Relaxed structures from a DFT study of O on Si's site at the extrinsic stacking fault on (111) in Si (Fd-3m)

They can include metastable forms, forms that only their symmetry keeps from distorting, and reference structures, such as a clean host or a free molecule. Many lattices were held, and may come from another functional. Learned potentials proposed many of the starting structures, and made any amorphous part.

A periodic cell with the fault and a point defect at one site (1 O and 239 Si atoms), relaxed in r2SCAN:
240
Lattice="11.54 -6.6626 0 0 13.3252 0 0 0 31.4439" pbc="T T T"
Si 7.654 -0.009 0.004
Si 9.573 3.305 0.009
Si 3.819 6.634 0.004
Si 7.648 6.638 0.009
Si 5.655 3.265 0.213
Si 3.578 0.177 2.249
Si 1.942 3.011 2.249
Si 9.572 -3.329 2.332
Si 5.687 -3.23 2.349
Si 0.046 6.541 2.349
Si 11.471 6.623 2.335
Si 1.902 9.955 2.332
Si 7.654 0.011 2.359
Si 9.614 3.294 2.358
Si 3.837 6.624 2.359
Si 7.659 6.679 2.358
O 3.06 1.767 2.503
Si 5.671 3.275 2.675
Si 11.47 -4.482 3.109
Si 7.63 -4.39 3.126
Si 9.594 -1.117 3.127
Si 5.619 -0.928 3.108
Si 2.005 5.331 3.108
Si 9.573 5.527 3.132
Si 0.013 8.804 3.126
Si 3.83 8.868 3.127
Si 1.854 12.175 3.109
Si 7.696 2.214 3.183
Si 5.765 5.559 3.183
Si 4.107 2.372 5.269
Si 7.74 -4.394 5.477
Si 1.965 -1.062 5.452
Si 5.781 -1.056 5.461
Si 9.657 -1.089 5.479
Si 0.062 2.233 5.452
Si 7.786 2.229 5.524
Si 1.976 5.535 5.461
Si 5.823 5.629 5.524
Si 9.647 5.57 5.483
Si 0.065 8.901 5.477
Si 3.885 8.908 5.48
Si 2.099 1.212 6.087
Si 3.874 -2.189 6.25
Si 7.716 -2.172 6.246
Si 0.041 4.45 6.25
Si 1.977 7.769 6.246
Si 9.67 -5.527 6.25
Si 9.701 1.126 6.286
Si 5.842 1.155 6.265
Si 3.92 4.483 6.265
Si 7.732 4.465 6.28
Si 5.825 7.839 6.286
Si 0.048 11.138 6.25
Si 2.015 1.164 8.501
Si 9.66 -5.528 8.603
Si 3.879 -2.196 8.606
Si 7.722 -2.19 8.606
Si 5.81 1.143 8.621
Si 9.67 1.13 8.633
Si 0.038 4.457 8.606
Si 3.895 4.461 8.622
Si 7.735 4.466 8.63
Si 1.965 7.783 8.606
Si 5.813 7.81 8.633
Si 0.043 11.129 8.603
Si 0.077 0.044 9.335
Si 5.803 -3.296 9.406
Si 9.648 -3.307 9.388
Si 3.884 0.029 9.38
Si 7.735 0.027 9.399
Si 1.967 3.349 9.38
Si 5.812 3.356 9.412
Si 9.662 3.357 9.403
Si 0.047 6.674 9.406
Si 3.891 6.685 9.399
Si 7.738 6.689 9.403
Si 1.96 10.009 9.388
Si 9.645 -3.313 11.745
Si 0.052 0.03 11.71
Si 3.874 0.021 11.74
Si 1.956 3.344 11.74
Si 1.954 10.009 11.745
Si 5.799 -3.307 11.758
Si 7.725 0.02 11.754
Si 5.802 3.349 11.763
Si 9.653 3.351 11.755
Si 0.036 6.675 11.758
Si 3.88 6.679 11.754
Si 7.729 6.683 11.755
Si 7.723 -4.421 12.542
Si 1.954 -1.093 12.53
Si 5.797 -1.086 12.54
Si 9.647 -1.095 12.541
Si 0.031 2.239 12.53
Si 3.875 2.237 12.54
Si 7.727 2.241 12.545
Si 1.958 5.563 12.54
Si 5.804 5.571 12.545
Si 9.664 5.579 12.522
Si 0.033 8.898 12.542
Si 3.876 8.902 12.541
Si 7.712 -4.429 14.916
Si 1.942 -1.099 14.909
Si 5.787 -1.097 14.916
Si 9.635 -1.101 14.916
Si 0.019 2.231 14.909
Si 3.865 2.231 14.916
Si 7.714 2.232 14.918
Si 1.944 5.559 14.917
Si 5.791 5.564 14.918
Si 9.644 5.567 14.904
Si 0.02 8.893 14.916
Si 3.865 8.894 14.916
Si 5.786 -3.32 15.704
Si 9.635 -3.323 15.704
Si 0.02 0.011 15.703
Si 3.862 0.01 15.705
Si 7.711 0.01 15.706
Si 1.94 3.338 15.705
Si 5.788 3.341 15.705
Si 9.637 3.345 15.701
Si 0.018 6.67 15.704
Si 3.865 6.672 15.706
Si 7.715 6.672 15.701
Si 1.941 10.005 15.704
Si 5.777 -3.327 18.058
Si 9.625 -3.328 18.058
Si 0.008 0.004 18.057
Si 3.852 0.004 18.059
Si 7.701 0.005 18.059
Si 1.93 3.333 18.059
Si 5.778 3.335 18.058
Si 9.625 3.337 18.056
Si 0.008 6.666 18.058
Si 3.855 6.666 18.059
Si 7.703 6.666 18.056
Si 1.931 9.998 18.058
Si 9.623 -5.55 18.847
Si 3.853 -2.218 18.848
Si 7.699 -2.217 18.846
Si 5.775 1.114 18.847
Si 9.624 1.115 18.848
Si 0.006 4.444 18.848
Si 3.853 4.444 18.847
Si 7.7 4.445 18.847
Si 1.93 7.775 18.846
Si 5.778 7.776 18.848
Si 0.006 11.108 18.847
Si 1.928 1.112 18.852
Si 7.685 -2.222 21.222
Si 11.533 -2.226 21.223
Si 1.913 1.104 21.229
Si 5.763 1.107 21.223
Si 9.611 1.107 21.225
Si 3.841 4.436 21.223
Si 7.688 4.438 21.223
Si 11.532 4.436 21.223
Si 1.918 7.766 21.222
Si 5.764 7.769 21.225
Si 9.608 7.768 21.223
Si 3.839 11.1 21.223
Si 9.606 -3.335 22.009
Si 3.839 -0.005 22.013
Si 7.684 -0.002 22.015
Si 11.534 -0.006 22.015
Si 1.915 3.326 22.013
Si 5.764 3.327 22.014
Si 9.608 3.326 22.017
Si 3.841 6.655 22.015
Si 7.685 6.657 22.017
Si 11.525 6.654 22.019
Si 1.915 9.986 22.009
Si 5.762 9.991 22.015
Si 9.592 -3.34 24.361
Si 3.827 -0.011 24.368
Si 7.673 -0.006 24.372
Si 11.525 -0.014 24.372
Si 1.904 3.319 24.368
Si 5.754 3.322 24.37
Si 9.596 3.319 24.374
Si 3.831 6.647 24.372
Si 11.509 6.644 24.376
Si 7.673 6.651 24.374
Si 1.904 9.976 24.361
Si 5.75 9.988 24.372
Si 11.512 -4.453 25.14
Si 1.9 12.196 25.14
Si 5.749 -1.115 25.162
Si 9.595 -1.12 25.151
Si 3.829 2.211 25.152
Si 7.673 2.212 25.166
Si 11.52 2.206 25.155
Si 1.909 5.536 25.162
Si 5.753 5.538 25.166
Si 9.583 5.532 25.178
Si 3.828 8.869 25.151
Si 7.671 8.873 25.155
Si 11.497 -4.459 27.49
Si 5.739 -1.115 27.522
Si 9.586 -1.124 27.507
Si 3.819 2.205 27.508
Si 7.663 2.207 27.527
Si 11.512 2.199 27.512
Si 1.904 5.527 27.522
Si 5.743 5.533 27.528
Si 9.563 5.521 27.546
Si 3.819 8.864 27.507
Si 7.66 8.87 27.512
Si 1.886 12.186 27.49
Si 1.88 1.085 28.243
Si 7.662 -2.232 28.296
Si 11.507 -2.241 28.283
Si 5.739 1.109 28.321
Si 9.589 1.092 28.305
Si 3.829 4.416 28.321
Si 11.504 4.419 28.295
Si 1.898 7.751 28.296
Si 5.74 7.759 28.305
Si 9.579 7.754 28.295
Si 3.812 11.086 28.283
Si 7.633 4.407 28.369
Si 11.486 -2.243 30.636
Si 1.867 1.078 30.578
Si 11.494 4.415 30.649
Si 9.57 7.747 30.649
Si 3.801 11.07 30.636
Si 7.65 -2.228 30.651
Si 5.723 1.108 30.687
Si 9.586 1.087 30.664
Si 3.821 4.403 30.687
Si 1.895 7.74 30.651
Si 5.733 7.759 30.665
Si 7.595 4.385 30.76
Si 9.568 -3.351 31.427
Si 3.784 -0.025 31.372
Si 11.515 -0.034 31.44
Si 1.87 3.29 31.372
Si 11.498 6.639 31.422
Si 1.882 9.962 31.426
Si 5.728 9.99 31.44

A periodic cell with the fault and a point defect at one site (1 O and 239 Si atoms), relaxed in r2SCAN:
240
Lattice="11.54 -6.6626 0 0 13.3252 0 0 0 31.4439" pbc="T T T"
Si 11.532 -6.658 2.309
Si 5.775 -3.335 2.348
Si 7.692 0.001 2.343
Si 5.762 3.328 2.348
Si -0.001 6.67 2.348
Si 3.845 6.663 2.343
Si 9.64 -3.351 2.353
Si 3.814 -0.011 2.351
Si 1.897 3.31 2.351
Si 9.622 3.365 2.351
Si 7.722 6.651 2.353
Si 1.916 10.027 2.351
Si 7.702 -4.447 3.125
Si 1.881 -1.086 3.148
Si 5.76 -1.107 3.116
Si 9.617 -1.118 3.117
Si 3.836 2.215 3.125
Si 7.699 2.228 3.116
Si 1.92 5.543 3.116
Si 5.776 5.555 3.117
Si -0.001 8.895 3.125
Si 3.838 8.891 3.116
Si 11.538 -4.483 3.154
Si 9.651 5.574 3.155
Si 7.695 -4.443 5.482
Si 1.92 -1.109 5.498
Si 5.765 -1.109 5.476
Si 9.617 -1.113 5.477
Si -0.001 2.22 5.503
Si 3.843 2.219 5.482
Si 7.695 2.224 5.476
Si 1.921 5.548 5.476
Si 5.773 5.553 5.477
Si 9.617 5.553 5.504
Si -0.001 8.887 5.482
Si 3.843 8.887 5.476
Si 9.616 -5.552 6.281
Si 3.846 -2.221 6.271
Si 7.691 -2.22 6.261
Si 1.923 1.111 6.28
Si 5.771 1.112 6.261
Si 9.617 1.109 6.262
Si -0.001 4.444 6.273
Si 3.848 4.442 6.262
Si 7.691 4.441 6.274
Si 1.922 7.771 6.261
Si 5.768 7.775 6.261
Si -0.001 11.104 6.28
Si 9.614 -5.551 8.633
Si 3.849 -2.222 8.626
Si 7.692 -2.22 8.62
Si 1.925 1.112 8.632
Si 5.77 1.111 8.62
Si 9.616 1.11 8.62
Si 0 4.446 8.628
Si 3.847 4.442 8.62
Si 7.689 4.44 8.628
Si 1.923 7.773 8.62
Si 5.769 7.774 8.62
Si 0 11.102 8.632
Si 5.772 -3.332 9.409
Si 9.616 -3.328 9.41
Si 0 0 9.412
Si 3.849 0 9.41
Si 7.693 0.001 9.406
Si 1.924 3.334 9.41
Si 5.767 3.33 9.41
Si 9.615 3.33 9.41
Si 0 6.666 9.41
Si 3.846 6.663 9.406
Si 7.691 6.662 9.41
Si 1.925 9.993 9.41
Si 5.772 -3.332 11.763
Si 9.616 -3.329 11.764
Si 0 0 11.765
Si 3.848 0 11.764
Si 7.693 0 11.761
Si 1.923 3.333 11.764
Si 5.768 3.33 11.764
Si 9.615 3.331 11.764
Si 0 6.665 11.764
Si 3.847 6.663 11.761
Si 7.692 6.663 11.764
Si 1.924 9.993 11.764
Si 7.694 -4.442 12.553
Si 1.924 -1.111 12.552
Si 5.771 -1.111 12.551
Si 9.617 -1.109 12.551
Si 0 2.222 12.552
Si 3.845 2.221 12.554
Si 7.692 2.221 12.552
Si 1.924 5.554 12.551
Si 5.769 5.552 12.552
Si 9.616 5.552 12.552
Si 0 8.885 12.554
Si 3.848 8.883 12.551
Si 7.694 -4.442 14.927
Si 1.924 -1.11 14.927
Si 5.771 -1.11 14.926
Si 9.617 -1.11 14.926
Si 0 2.222 14.927
Si 3.847 2.221 14.928
Si 7.693 2.221 14.926
Si 1.924 5.553 14.926
Si 5.77 5.553 14.926
Si 9.617 5.552 14.927
Si 0 8.884 14.928
Si 3.847 8.884 14.926
Si 5.77 -3.331 15.714
Si 9.617 -3.33 15.714
Si 0 0 15.715
Si 3.847 0 15.715
Si 7.694 0 15.714
Si 1.923 3.332 15.715
Si 5.77 3.332 15.714
Si 9.616 3.332 15.715
Si 0 6.663 15.714
Si 3.847 6.663 15.714
Si 7.693 6.662 15.715
Si 1.924 9.994 15.715
Si 5.77 -3.331 18.065
Si 9.617 -3.33 18.066
Si 0.001 0 18.067
Si 3.848 0 18.067
Si 7.694 0 18.065
Si 1.924 3.332 18.067
Si 5.771 3.332 18.065
Si 9.617 3.331 18.067
Si 0.001 6.662 18.065
Si 3.847 6.663 18.065
Si 7.693 6.663 18.067
Si 1.925 9.994 18.067
Si 9.616 -5.551 18.853
Si 3.848 -2.221 18.856
Si 7.693 -2.22 18.853
Si 1.925 1.111 18.853
Si 5.772 1.112 18.853
Si 9.617 1.11 18.853
Si 0 4.443 18.856
Si 3.848 4.442 18.853
Si 7.693 4.442 18.856
Si 1.924 7.772 18.853
Si 5.77 7.774 18.853
Si 0.001 11.103 18.853
Si 9.615 -5.551 21.227
Si 3.85 -2.222 21.232
Si 7.692 -2.22 21.227
Si 1.926 1.111 21.228
Si 5.773 1.112 21.227
Si 9.618 1.108 21.227
Si 0.001 4.444 21.231
Si 3.849 4.443 21.227
Si 7.692 4.441 21.231
Si 1.924 7.771 21.227
Si 5.769 7.774 21.227
Si 0.001 11.102 21.228
Si 5.774 -3.333 22.023
Si 9.615 -3.329 22.014
Si 0.001 0 22.009
Si 3.852 0.001 22.014
Si 7.694 0 22.018
Si 1.927 3.334 22.015
Si 5.769 3.33 22.022
Si 9.617 3.328 22.015
Si 0.001 6.665 22.022
Si 3.848 6.663 22.018
Si 7.691 6.664 22.015
Si 1.926 9.99 22.014
Si 5.778 -3.336 24.38
Si 9.614 -3.326 24.367
Si 0.001 -0.001 24.359
Si 3.855 -0.001 24.367
Si 7.694 0 24.372
Si 1.927 3.337 24.367
Si 5.765 3.327 24.379
Si 9.614 3.325 24.367
Si 0.001 6.669 24.379
Si 3.848 6.662 24.372
Si 7.687 6.662 24.367
Si 1.928 9.988 24.367
Si 1.93 -1.114 25.129
Si 0.001 2.226 25.131
Si 9.613 5.549 25.131
Si 7.704 -4.448 25.167
Si 5.776 -1.114 25.161
Si 9.618 -1.106 25.161
Si 3.839 2.215 25.165
Si 7.69 2.218 25.161
Si 5.767 5.549 25.161
Si 1.924 5.557 25.161
Si 0.001 8.893 25.165
Si 3.853 8.881 25.161
Si 7.707 -4.45 27.531
Si 1.929 -1.114 27.475
Si 5.776 -1.117 27.519
Si 9.62 -1.104 27.519
Si 0.001 2.225 27.477
Si 3.837 2.214 27.528
Si 7.688 2.219 27.519
Si 5.766 5.546 27.519
Si 9.613 5.549 27.477
Si 1.922 5.558 27.519
Si 0.001 8.895 27.528
Si 3.854 8.881 27.519
Si 9.649 -5.571 28.285
Si 3.846 -2.221 28.294
Si 7.705 -2.228 28.307
Si 1.896 1.093 28.279
Si 5.761 1.104 28.307
Si 9.618 1.122 28.307
Si 0.001 4.439 28.294
Si 3.837 4.435 28.307
Si 7.696 4.442 28.294
Si 1.924 7.784 28.307
Si 5.782 7.766 28.307
Si 0.001 11.136 28.279
Si 9.878 -5.704 30.628
Si 3.859 -2.229 30.65
Si 1.664 0.955 30.617
Si 0.004 11.406 30.618
Si 7.749 -2.273 30.661
O 0.012 -0.007 30.681
Si 5.697 1.089 30.66
Si 9.636 1.186 30.661
Si 3.791 4.387 30.66
Si 7.682 4.435 30.65
Si 0 4.454 30.65
Si 1.905 7.847 30.66
Si 5.843 7.751 30.661
Si 9.702 -3.438 31.44
Si 5.79 -3.343 31.439
Si 3.711 -0.021 31.438
Si 7.694 0.001 31.434
Si 1.836 3.22 31.438
Si 5.751 3.319 31.439
Si 9.669 3.462 31.439
Si 7.828 6.641 31.441
Si 0 6.684 31.439
Si 3.846 6.661 31.434
Si 1.874 10.121 31.438

A periodic cell with the fault and a point defect at one site (1 O and 239 Si atoms), relaxed in r2SCAN:
240
Lattice="11.54 -6.6626 0 0 13.3252 0 0 0 31.4439" pbc="T T T"
Si 9.606 3.353 0.005
Si 7.709 6.642 0.005
O 10.936 6.309 0.249
Si 11.411 6.586 2.058
Si 9.606 -3.338 2.335
Si 3.828 -0.002 2.296
Si 7.675 -0.018 2.33
Si 11.528 -0.004 2.333
Si 1.912 3.316 2.296
Si 5.75 3.32 2.333
Si 9.58 3.305 2.35
Si 7.654 6.644 2.349
Si 3.823 6.655 2.33
Si 1.913 9.987 2.335
Si 5.76 9.985 2.334
Si 11.523 -4.521 2.982
Si 1.848 12.238 2.983
Si 5.742 -1.119 3.107
Si 9.603 -1.116 3.114
Si 3.825 2.208 3.108
Si 7.663 2.196 3.125
Si 11.524 2.216 3.116
Si 1.902 5.532 3.107
Si 5.734 5.538 3.124
Si 9.58 5.53 3.096
Si 3.835 8.874 3.114
Si 7.681 8.872 3.116
Si 11.527 -4.498 5.381
Si 1.869 12.232 5.382
Si 5.749 -1.117 5.46
Si 9.602 -1.123 5.465
Si 3.831 2.212 5.462
Si 7.676 2.206 5.475
Si 11.526 2.212 5.469
Si 1.908 5.537 5.46
Si 5.749 5.544 5.475
Si 9.608 5.547 5.456
Si 3.829 8.877 5.465
Si 7.679 8.875 5.469
Si 11.525 -2.264 6.205
Si 7.675 -2.228 6.249
Si 1.904 1.099 6.23
Si 7.68 4.434 6.243
Si 11.528 4.438 6.238
Si 1.908 7.76 6.249
Si 9.608 7.764 6.238
Si 3.803 11.112 6.205
Si 5.751 1.101 6.256
Si 9.605 1.099 6.254
Si 3.829 4.43 6.256
Si 5.754 7.768 6.254
Si 7.681 -2.226 8.604
Si 11.53 -2.245 8.576
Si 1.909 1.102 8.593
Si 5.758 1.104 8.61
Si 9.608 1.103 8.608
Si 3.835 4.434 8.61
Si 7.686 4.437 8.602
Si 11.533 4.44 8.599
Si 1.914 7.765 8.604
Si 5.759 7.769 8.608
Si 9.612 7.768 8.598
Si 3.82 11.108 8.576
Si 9.607 -3.338 9.386
Si 3.832 -0.005 9.386
Si 7.684 -0.005 9.393
Si 11.532 -0.02 9.377
Si 1.911 3.321 9.386
Si 5.762 3.327 9.392
Si 9.611 3.327 9.387
Si 3.838 6.657 9.393
Si 7.687 6.659 9.387
Si 11.532 6.658 9.391
Si 1.913 9.989 9.386
Si 5.749 9.996 9.377
Si 9.613 -3.333 11.743
Si 3.839 -0.003 11.744
Si 7.689 -0.002 11.748
Si 11.537 -0.01 11.737
Si 1.917 3.327 11.744
Si 5.767 3.329 11.748
Si 9.614 3.33 11.744
Si 3.843 6.66 11.748
Si 7.691 6.661 11.744
Si 11.536 6.66 11.748
Si 1.92 9.992 11.743
Si 5.76 9.996 11.737
Si 11.536 -4.444 12.539
Si 5.765 -1.111 12.536
Si 9.614 -1.113 12.536
Si 3.842 2.219 12.536
Si 7.692 2.22 12.537
Si 11.538 2.215 12.53
Si 1.92 5.548 12.536
Si 5.768 5.552 12.537
Si 9.614 5.551 12.538
Si 3.843 8.883 12.537
Si 7.687 8.885 12.53
Si 1.92 12.212 12.539
Si 7.697 -4.437 14.91
Si 1.927 -1.108 14.915
Si 5.773 -1.108 14.914
Si 9.621 -1.108 14.913
Si 0.004 2.223 14.915
Si 3.85 2.223 14.915
Si 7.698 2.224 14.915
Si 1.927 5.554 14.914
Si 5.774 5.555 14.915
Si 9.621 5.555 14.915
Si 0.005 8.884 14.91
Si 3.851 8.887 14.914
Si 5.775 -3.328 15.705
Si 9.621 -3.328 15.705
Si 0.005 0.003 15.706
Si 3.851 0.002 15.707
Si 7.698 0.002 15.704
Si 1.927 3.334 15.707
Si 5.775 3.334 15.705
Si 9.623 3.333 15.703
Si 0.005 6.665 15.705
Si 3.851 6.666 15.704
Si 7.698 6.667 15.703
Si 1.929 9.996 15.705
Si 5.782 -3.325 18.06
Si 9.629 -3.323 18.061
Si 0.012 0.007 18.06
Si 3.858 0.005 18.062
Si 7.705 0.006 18.06
Si 1.933 3.339 18.062
Si 5.781 3.338 18.06
Si 9.629 3.338 18.058
Si 0.011 6.67 18.06
Si 3.857 6.67 18.06
Si 7.705 6.671 18.058
Si 1.936 10.001 18.061
Si 9.629 -5.544 18.849
Si 7.707 4.45 18.848
Si 0.013 11.111 18.849
Si 3.861 -2.216 18.857
Si 7.705 -2.215 18.852
Si 1.936 1.118 18.852
Si 5.782 1.117 18.85
Si 9.629 1.118 18.851
Si 3.858 4.449 18.85
Si 0.011 4.452 18.858
Si 1.934 7.781 18.852
Si 5.782 7.78 18.85
Si 9.637 -5.539 21.225
Si 3.872 -2.214 21.239
Si 7.714 -2.211 21.229
Si 1.943 1.122 21.229
Si 5.788 1.12 21.227
Si 9.636 1.123 21.228
Si 0.019 4.461 21.239
Si 3.864 4.453 21.227
Si 7.717 4.455 21.225
Si 1.942 7.787 21.229
Si 5.79 7.784 21.228
Si 0.021 11.116 21.226
Si 5.8 -3.326 22.034
Si 9.637 -3.32 22.023
Si 0.02 0.012 22.016
Si 3.866 0.01 22.022
Si 7.713 0.011 22.017
Si 1.942 3.344 22.023
Si 5.793 3.345 22.01
Si 9.64 3.344 22.018
Si 0.02 6.687 22.034
Si 3.866 6.674 22.017
Si 7.715 6.677 22.018
Si 1.943 10.007 22.023
Si 5.814 -3.33 24.398
Si 9.647 -3.318 24.38
Si 0.025 0.015 24.371
Si 3.871 0.013 24.379
Si 7.717 0.012 24.372
Si 1.946 3.346 24.379
Si 5.799 3.348 24.362
Si 9.644 3.348 24.374
Si 0.023 6.701 24.398
Si 3.869 6.677 24.372
Si 7.721 6.679 24.374
Si 1.95 10.014 24.38
Si 7.748 -4.442 25.203
Si 1.943 -1.093 25.169
Si 5.797 -1.102 25.162
Si 9.643 -1.093 25.16
Si 0.024 2.23 25.169
Si 3.879 2.24 25.151
Si 7.72 2.236 25.152
Si 1.944 5.572 25.162
Si 5.796 5.568 25.151
Si 9.643 5.567 25.155
Si 0.027 8.931 25.204
Si 3.875 8.897 25.16
Si 1.946 -1.068 27.528
Si 5.798 -1.106 27.517
Si 9.649 -1.091 27.515
Si 0.048 2.22 27.527
Si 3.887 2.244 27.503
Si 7.722 2.234 27.506
Si 1.941 5.575 27.517
Si 5.796 5.571 27.506
Si 9.636 5.563 27.511
Si 3.879 8.902 27.515
Si 7.775 -4.455 27.584
Si 0.029 8.961 27.585
Si 3.863 -2.203 28.298
Si 7.731 -2.215 28.303
Si 1.981 1.144 28.319
Si 5.803 1.121 28.289
Si 9.649 1.136 28.299
Si 0.024 4.448 28.298
Si 3.872 4.465 28.289
Si 7.711 4.452 28.297
Si 1.947 7.803 28.303
Si 5.808 7.789 28.299
Si 9.723 -5.595 28.404
Si 0.016 11.218 28.405
Si 1.899 1.099 30.646
Si 5.8 1.099 30.639
Si 9.649 1.127 30.648
Si 3.852 4.475 30.639
Si 5.802 7.792 30.648
Si 7.756 -2.274 30.65
Si 3.857 -2.187 30.651
Si 0.034 4.434 30.651
Si 7.679 4.433 30.653
Si 1.909 7.854 30.65
Si 11.443 4.685 30.803
Si 9.782 7.569 30.801
Si 9.702 -3.437 31.44
Si 5.784 -3.317 31.426
Si 3.844 0.041 31.392
Si 7.737 -0.022 31.425
Si 1.958 3.31 31.392
Si 5.761 3.326 31.424
Si 0.019 6.668 31.426
Si 3.851 6.712 31.425
Si 1.874 10.121 31.44
